Relaxed structures from a DFT study of interstitial V at the perfect screw dislocation in Si (Fd-3m)

They can include metastable forms and reference structures, such as a clean host or a free molecule. Learned potentials proposed many of the starting structures, and made any amorphous part.

The defect in the dipole's cell (Si576V, net moment 3 μB), relaxed in r2SCAN:
577
Lattice="20.3435 -18.8596 1.9249 19.8426 18.8596 -1.9245 0 0 15.3992" pbc="T T T"
Si 28.892 9.81 -0.957
Si 13.283 8.971 -0.694
Si 26.661 9.056 -0.743
Si 13.279 6.614 -0.627
Si 15.504 9.775 -0.552
Si 24.412 13.01 -0.576
Si 17.763 5.877 -0.461
Si 24.443 5.917 -0.535
Si 19.981 6.684 -0.451
Si 19.973 9.04 -0.493
Si 22.195 9.844 -0.536
Si 15.503 12.133 -0.519
Si 22.189 12.203 -0.483
Si 17.722 12.935 -0.442
Si 17.79 3.523 -0.321
Si 17.703 15.289 -0.309
Si 19.913 16.106 -0.288
Si 13.569 -0.453 0.048
Si 26.709 -0.361 0.045
Si 32.433 0.34 -0.022
Si 15.733 0.363 -0.03
Si 39.059 0.387 0.012
Si 19.85 18.457 -0.041
Si 5.596 0.443 0.082
Si 24.654 -3.5 0.395
Si 13.503 -2.812 0.359
Si 5.487 2.788 0.359
Si 34.534 3.487 0.406
Si 26.876 -2.691 0.538
Si 28.82 0.494 0.534
Si 11.318 -3.703 0.644
Si 32.328 2.661 0.55
Si 7.719 3.512 0.608
Si 11.306 -6.022 0.719
Si 7.712 5.888 0.702
Si 29.149 -6.65 0.832
Si 30.012 6.666 0.849
Si 30.02 9.025 0.921
Si 9.055 -6.69 1.043
Si 9.926 6.658 1.047
Si 9.926 9.024 0.965
Si 31.358 -5.857 1.165
Si 31.346 -3.468 1.228
Si 27.718 3.67 1.238
Si 27.761 5.992 1.165
Si 12.159 9.776 1.181
Si 25.547 9.846 1.228
Si 12.204 2.678 1.349
Si 14.41 5.844 1.342
Si 25.546 12.211 1.295
Si 6.763 -2.664 1.379
Si 16.632 6.646 1.438
Si 23.325 6.705 1.4
Si 16.626 9.003 1.388
Si 23.319 9.062 1.37
Si 18.847 9.806 1.432
Si 14.381 12.915 1.394
Si 4.544 -3.487 1.501
Si 33.588 -2.787 1.534
Si 25.543 2.783 1.542
Si 14.425 3.486 1.49
Si 21.104 5.903 1.479
Si 18.839 12.162 1.476
Si 21.057 12.968 1.466
Si 10.284 -0.55 1.603
Si 18.913 2.736 1.637
Si 21.123 3.547 1.612
Si 21.029 15.322 1.608
Si 23.332 -0.383 1.924
Si 33.539 -0.446 1.872
Si 2.197 0.417 1.909
Si 12.404 0.354 1.882
Si 18.985 0.385 1.899
Si 25.498 0.427 1.858
Si 35.743 0.365 1.942
Si 16.779 -0.431 1.952
Si 6.675 -0.339 2.029
Si 19.16 -16.121 2.184
Si 21.37 -15.304 2.204
Si 21.28 -3.539 2.208
Si 16.831 -2.784 2.184
Si 21.349 -12.949 2.334
Si 19.09 -6.698 2.338
Si 21.308 -5.893 2.348
Si 14.619 -3.59 2.289
Si 23.49 -2.724 2.253
Si 35.669 2.709 2.275
Si 4.362 3.576 2.285
Si 16.888 -12.213 2.377
Si 23.568 -12.145 2.408
Si 16.879 -9.857 2.425
Si 23.568 -9.787 2.44
Si 19.1 -9.054 2.381
Si 14.631 -5.945 2.42
Si 14.667 -13.015 2.472
Si 25.793 -6.623 2.513
Si 10.154 -2.774 2.511
Si 12.412 -9.092 2.624
Si 25.788 -8.979 2.576
Si 12.416 -6.743 2.63
Si 28.043 -3.484 2.581
Si 31.155 3.493 2.567
Si 28.029 -5.853 2.699
Si 8.813 2.869 2.655
Si 31.151 5.854 2.701
Si 8.71 0.563 2.932
Si 28.892 9.83 2.899
Si 7.935 -5.868 3.034
Si 28.751 0.569 2.965
Si 11.059 5.851 3.039
Si 32.504 -6.727 3.09
Si 28.896 2.886 3.087
Si 26.653 6.728 3.142
Si 26.659 9.081 3.136
Si 7.946 -3.498 3.154
Si 30.256 -2.756 3.201
Si 11.061 3.484 3.181
Si 13.284 6.635 3.224
Si 13.279 8.997 3.153
Si 24.434 5.934 3.326
Si 15.505 9.78 3.298
Si 22.193 9.837 3.311
Si 15.499 12.137 3.329
Si 24.41 12.996 3.262
Si 34.713 -3.59 3.447
Si 17.757 5.87 3.386
Si 19.977 6.677 3.395
Si 19.971 9.034 3.354
Si 22.188 12.195 3.363
Si 17.718 12.939 3.409
Si 3.395 -2.719 3.485
Si 15.563 2.7 3.474
Si 17.779 3.513 3.525
Si 24.436 3.58 3.459
Si 17.694 15.295 3.544
Si 36.927 -2.784 3.556
Si 22.23 2.769 3.564
Si 19.906 16.107 3.569
Si 3.24 -0.378 3.825
Si 36.902 -0.432 3.808
Si 26.719 -0.34 3.77
Si 15.605 0.357 3.828
Si 22.272 0.419 3.828
Si 19.84 18.456 3.845
Si 13.38 -0.458 3.93
Si 20.089 -0.403 3.856
Si 5.405 0.436 3.901
Si 32.507 0.364 3.88
Si 39.1 0.385 3.851
Si 22.496 -16.093 4.103
Si 18.04 -15.34 4.145
Si 17.95 -3.569 4.125
Si 20.16 -2.754 4.102
Si 24.632 -3.49 4.242
Si 13.49 -2.803 4.208
Si 30.393 -0.553 4.163
Si 5.472 2.795 4.212
Si 18.013 -12.984 4.28
Si 24.689 -12.93 4.335
Si 20.232 -12.177 4.269
Si 20.223 -9.821 4.309
Si 15.755 -6.725 4.333
Si 22.437 -6.658 4.298
Si 17.973 -5.924 4.256
Si 34.526 3.492 4.256
Si 13.54 -12.238 4.439
Si 15.758 -9.082 4.366
Si 22.445 -9.017 4.35
Si 24.658 -5.851 4.393
Si 26.849 -2.671 4.362
Si 32.305 2.687 4.392
Si 26.911 -12.149 4.505
Si 13.54 -9.886 4.503
Si 26.912 -9.794 4.517
Si 11.259 -3.525 4.458
Si 7.657 3.685 4.495
Si 11.266 -5.9 4.555
Si 7.67 6.003 4.568
Si 29.148 -6.684 4.686
Si 30.015 6.664 4.688
Si 29.141 -9.043 4.762
Si 9.93 9.022 4.817
Si 30.019 9.024 4.765
Si 9.051 -6.667 4.901
Si 9.922 6.665 4.892
Si 31.4 -6.018 5.008
Si 27.787 5.924 5.025
Si 31.411 -3.698 5.069
Si 27.78 3.568 5.096
Si 12.163 9.764 5.057
Si 25.53 9.874 5.086
Si 6.773 -2.696 5.2
Si 12.215 2.651 5.228
Si 14.409 5.836 5.192
Si 16.627 9 5.238
Si 23.311 9.07 5.224
Si 25.531 12.227 5.154
Si 4.553 -3.505 5.338
Si 14.434 3.473 5.346
Si 21.094 5.909 5.332
Si 16.633 6.641 5.29
Si 23.312 6.714 5.255
Si 18.85 9.805 5.281
Si 18.844 12.162 5.323
Si 14.382 12.91 5.251
Si 21.065 12.97 5.314
Si 33.596 -2.812 5.378
Si 25.565 2.793 5.38
Si 8.69 0.533 5.453
Si 18.901 2.738 5.486
Si 21.11 3.555 5.466
Si 21.041 15.326 5.454
Si 33.663 -0.455 5.71
Si 6.572 -0.372 5.734
Si 18.962 0.386 5.731
Si 25.624 0.445 5.678
Si 16.774 -0.433 5.758
Si 23.418 -0.371 5.767
Si 2.201 0.413 5.815
Si 35.83 0.36 5.78
Si 12.302 0.325 5.877
Si 19.173 -16.124 6.03
Si 16.824 -2.783 6.026
Si 21.382 -15.313 6.051
Si 14.615 -3.592 6.135
Si 21.283 -3.531 6.062
Si 23.495 -2.715 6.11
Si 35.683 2.702 6.108
Si 4.358 3.573 6.144
Si 21.357 -12.957 6.183
Si 16.887 -12.209 6.228
Si 19.101 -9.049 6.234
Si 19.092 -6.694 6.192
Si 21.311 -5.887 6.2
Si 14.666 -13.011 6.327
Si 23.575 -12.154 6.259
Si 16.88 -9.853 6.277
Si 23.566 -9.799 6.289
Si 14.632 -5.947 6.261
Si 12.408 -9.085 6.445
Si 25.792 -9.017 6.42
Si 12.409 -6.729 6.433
Si 25.784 -6.656 6.355
Si 28.001 -3.511 6.395
Si 8.822 2.756 6.362
Si 31.125 3.491 6.416
Si 28.009 -5.875 6.54
Si 10.165 -2.882 6.505
Si 31.138 5.858 6.548
Si 30.363 -0.586 6.643
Si 28.89 9.82 6.745
Si 10.268 -0.576 6.782
Si 7.918 -5.861 6.894
Si 30.248 -2.894 6.909
Si 11.042 5.847 6.885
Si 32.51 -6.748 6.984
Si 7.917 -3.496 7.034
Si 28.899 2.797 7.003
Si 11.03 3.479 7.005
Si 26.645 6.74 6.959
Si 13.284 8.969 7.009
Si 26.654 9.084 6.969
Si 13.279 6.613 7.074
Si 15.504 9.773 7.148
Si 24.414 13.006 7.129
Si 17.764 5.878 7.241
Si 24.433 5.935 7.17
Si 19.974 9.04 7.209
Si 22.196 9.844 7.168
Si 15.503 12.131 7.181
Si 22.19 12.202 7.219
Si 34.707 -3.594 7.302
Si 3.416 -2.723 7.327
Si 15.581 2.708 7.335
Si 24.443 3.582 7.298
Si 19.983 6.684 7.253
Si 17.722 12.933 7.257
Si 36.918 -2.787 7.415
Si 22.233 2.771 7.405
Si 17.792 3.524 7.384
Si 17.702 15.288 7.389
Si 19.913 16.104 7.412
Si 32.384 0.317 7.573
Si 22.266 0.418 7.645
Si 3.376 -0.379 7.687
Si 20.066 -0.401 7.691
Si 26.629 -0.375 7.686
Si 36.865 -0.439 7.695
Si 15.735 0.366 7.674
Si 39.057 0.384 7.72
Si 19.848 18.456 7.664
Si 13.571 -0.451 7.75
Si 5.599 0.441 7.784
Si 28.739 0.582 7.834
Si 22.489 -16.093 7.967
Si 18.048 -15.338 7.986
Si 17.942 -3.563 7.974
Si 20.152 -2.752 7.951
Si 18.017 -12.984 8.125
Si 20.234 -12.179 8.114
Si 22.436 -6.664 8.147
Si 17.966 -5.919 8.107
Si 24.634 -3.506 8.089
Si 13.505 -2.81 8.06
Si 5.487 2.786 8.061
Si 34.531 3.473 8.083
Si 24.689 -12.931 8.196
Si 20.224 -9.823 8.157
Si 15.754 -9.079 8.216
Si 22.444 -9.02 8.198
Si 15.747 -6.723 8.184
Si 24.658 -5.865 8.238
Si 26.853 -2.698 8.219
Si 32.316 2.648 8.181
Si 13.528 -12.225 8.287
Si 13.526 -9.862 8.349
Si 11.32 -3.7 8.345
Si 7.718 3.51 8.309
Si 26.904 -12.132 8.404
Si 26.906 -9.783 8.395
Si 11.308 -6.019 8.419
Si 7.711 5.885 8.404
Si 29.141 -6.683 8.531
Si 30.017 6.671 8.54
Si 29.143 -9.043 8.613
Si 30.023 9.03 8.619
Si 9.056 -6.682 8.745
Si 9.926 6.654 8.749
Si 9.926 9.019 8.67
Si 31.368 -5.945 8.86
Si 31.364 -3.589 8.914
Si 27.732 3.688 8.897
Si 27.765 6.008 8.864
Si 12.161 9.765 8.893
Si 25.548 9.846 8.947
Si 14.409 5.847 9.046
Si 25.547 12.212 9.006
Si 6.764 -2.665 9.08
Si 12.204 2.68 9.05
Si 16.632 6.647 9.14
Si 23.325 6.708 9.111
Si 16.625 9.004 9.09
Si 23.319 9.065 9.077
Si 18.847 9.807 9.133
Si 14.38 12.915 9.094
Si 4.546 -3.49 9.203
Si 33.574 -2.814 9.228
Si 25.556 2.794 9.226
Si 14.424 3.489 9.193
Si 21.106 5.904 9.187
Si 18.839 12.162 9.177
Si 21.057 12.968 9.167
Si 10.286 -0.549 9.304
Si 18.919 2.737 9.343
Si 21.133 3.549 9.324
Si 21.029 15.322 9.308
Si 33.452 -0.469 9.515
Si 25.496 0.44 9.538
Si 23.332 -0.379 9.617
Si 35.684 0.347 9.627
Si 2.196 0.416 9.611
Si 12.404 0.355 9.584
Si 18.987 0.387 9.614
Si 16.78 -0.429 9.659
Si 6.678 -0.339 9.731
Si 19.154 -16.124 9.886
Si 21.366 -15.308 9.907
Si 21.279 -3.538 9.908
Si 16.832 -2.783 9.887
Si 21.346 -12.953 10.035
Si 19.09 -6.699 10.038
Si 21.308 -5.892 10.048
Si 14.62 -3.588 9.991
Si 23.489 -2.72 9.953
Si 35.644 2.693 9.966
Si 4.362 3.576 9.987
Si 16.884 -12.219 10.073
Si 23.564 -12.151 10.109
Si 16.877 -9.861 10.124
Si 23.562 -9.794 10.14
Si 19.099 -9.056 10.082
Si 14.633 -5.943 10.121
Si 14.661 -13.024 10.161
Si 25.781 -6.639 10.21
Si 10.155 -2.773 10.213
Si 31.176 3.493 10.204
Si 12.415 -9.09 10.323
Si 25.781 -8.991 10.276
Si 12.418 -6.741 10.331
Si 28.003 -3.528 10.256
Si 28.781 0.521 10.287
Si 28.017 -5.886 10.395
Si 8.813 2.869 10.356
Si 31.163 5.856 10.387
Si 8.711 0.563 10.633
Si 28.895 9.825 10.601
Si 7.935 -5.867 10.738
Si 28.925 2.845 10.698
Si 11.059 5.852 10.743
Si 32.507 -6.742 10.81
Si 30.236 -2.908 10.84
Si 26.669 9.059 10.848
Si 7.947 -3.498 10.857
Si 11.061 3.485 10.883
Si 13.283 6.638 10.93
Si 26.673 6.694 10.862
Si 13.277 9 10.866
Si 24.445 5.926 11.031
Si 15.504 9.784 10.999
Si 22.192 9.838 11.015
Si 15.497 12.14 11.032
Si 24.409 12.998 10.967
Si 34.711 -3.589 11.149
Si 17.756 5.87 11.088
Si 19.977 6.678 11.099
Si 19.97 9.034 11.056
Si 22.187 12.196 11.065
Si 17.717 12.942 11.109
Si 3.395 -2.719 11.185
Si 15.564 2.699 11.175
Si 17.78 3.514 11.227
Si 24.471 3.573 11.165
Si 17.693 15.298 11.243
Si 36.924 -2.785 11.253
Si 22.257 2.765 11.27
Si 19.905 16.109 11.266
Si 26.803 -0.337 11.379
Si 30.302 -0.695 11.513
Si 3.242 -0.378 11.525
Si 36.866 -0.433 11.499
Si 15.604 0.357 11.532
Si 22.307 0.415 11.542
Si 39.075 0.384 11.543
Si 19.832 18.459 11.535
Si 13.379 -0.459 11.632
Si 20.112 -0.401 11.564
Si 32.459 0.318 11.576
Si 5.407 0.437 11.601
Si 22.495 -16.094 11.804
Si 18.023 -15.35 11.845
Si 17.955 -3.568 11.827
Si 20.167 -2.753 11.805
Si 24.648 -3.478 11.936
Si 13.49 -2.804 11.909
Si 5.474 2.796 11.911
Si 18.003 -12.992 11.979
Si 24.689 -12.93 12.036
Si 20.225 -12.181 11.969
Si 20.221 -9.822 12.009
Si 15.758 -6.725 12.033
Si 22.442 -6.654 11.998
Si 17.976 -5.923 11.957
Si 32.296 2.666 12.048
Si 34.525 3.474 11.968
Si 13.547 -12.24 12.133
Si 15.76 -9.082 12.065
Si 22.445 -9.015 12.05
Si 24.666 -5.842 12.092
Si 26.872 -2.659 12.051
Si 26.911 -12.147 12.207
Si 13.543 -9.887 12.202
Si 26.912 -9.791 12.219
Si 11.259 -3.527 12.159
Si 7.658 3.687 12.195
Si 11.267 -5.902 12.256
Si 7.671 6.007 12.269
Si 29.147 -6.679 12.392
Si 30.034 6.644 12.383
Si 29.142 -9.039 12.465
Si 9.93 9.031 12.521
Si 30.023 9.01 12.464
Si 9.052 -6.67 12.603
V 30.055 1.437 12.644
Si 9.923 6.672 12.594
Si 31.395 -6.001 12.719
Si 27.837 5.838 12.726
Si 31.409 -3.674 12.785
Si 27.854 3.44 12.817
Si 12.158 9.785 12.765
Si 25.534 9.867 12.786
Si 6.773 -2.696 12.9
Si 12.213 2.649 12.927
Si 14.408 5.834 12.893
Si 16.626 9.002 12.937
Si 23.314 9.064 12.924
Si 25.533 12.222 12.854
Si 4.552 -3.504 13.04
Si 14.432 3.471 13.045
Si 21.098 5.905 13.032
Si 16.631 6.643 12.989
Si 23.317 6.706 12.957
Si 18.849 9.807 12.981
Si 18.843 12.164 13.023
Si 14.382 12.919 12.953
Si 21.063 12.972 13.013
Si 33.599 -2.806 13.08
Si 25.604 2.765 13.09
Si 8.69 0.533 13.153
Si 18.908 2.736 13.184
Si 21.119 3.55 13.163
Si 21.039 15.329 13.152
Si 33.618 -0.453 13.443
Si 6.572 -0.372 13.434
Si 18.971 0.384 13.431
Si 25.743 0.427 13.366
Si 16.78 -0.435 13.458
Si 23.497 -0.373 13.466
Si 2.196 0.416 13.508
Si 35.798 0.351 13.478
Si 12.299 0.324 13.577
Si 19.163 -16.125 13.73
Si 21.376 -15.312 13.75
Si 16.826 -2.785 13.726
Si 14.615 -3.595 13.835
Si 21.296 -3.528 13.762
Si 23.516 -2.716 13.812
Si 35.674 2.692 13.827
Si 4.359 3.577 13.841
Si 21.356 -12.955 13.882
Si 16.878 -12.22 13.929
Si 19.098 -9.053 13.934
Si 19.094 -6.695 13.892
Si 21.315 -5.886 13.9
Si 14.651 -13.022 14.031
Si 23.576 -12.149 13.958
Si 16.875 -9.859 13.977
Si 23.572 -9.79 13.989
Si 14.632 -5.95 13.961
Si 12.41 -9.092 14.146
Si 25.799 -9 14.119
Si 12.409 -6.734 14.133
Si 25.8 -6.633 14.055
Si 28.033 -3.455 14.092
Si 8.822 2.756 14.061
Si 28.025 -5.832 14.239
Si 10.163 -2.883 14.205
Si 31.106 3.463 14.181
Si 31.128 5.838 14.258
Si 10.266 -0.577 14.481
Si 30.39 -0.373 14.491
Si 7.918 -5.864 14.594
Si 30.267 -2.731 14.578
Si 11.043 5.848 14.584
Si 26.664 6.7 14.643
Si 32.501 -6.717 14.701
Si 7.916 -3.498 14.734
Si 11.03 3.48 14.704
Si 28.939 2.648 14.839
Si 34.711 -3.586 15.008
Si 3.414 -2.719 15.026
Si 15.58 2.705 15.031
Si 24.454 3.561 14.997
Si 36.921 -2.783 15.116
Si 22.239 2.763 15.101
Si 22.299 0.41 15.333
Si 3.372 -0.375 15.382
Si 20.088 -0.404 15.383
Si 36.869 -0.433 15.388
Si 20.157 -2.754 15.648
Si 22.49 -16.089 15.663
Si 18.04 -15.341 15.688
Si 17.944 -3.565 15.672
Si 18.013 -12.986 15.827
Si 20.232 -12.179 15.814
Si 22.441 -6.661 15.847
Si 17.966 -5.922 15.806
Si 24.692 -12.926 15.895
Si 20.225 -9.823 15.856
Si 15.75 -9.085 15.917
Si 22.446 -9.017 15.897
Si 15.746 -6.727 15.883
Si 24.664 -5.858 15.94
Si 13.52 -12.239 15.997
Si 26.907 -12.122 16.103
Si 13.521 -9.872 16.051
Si 26.913 -9.769 16.094
Si 29.147 -9.019 16.313
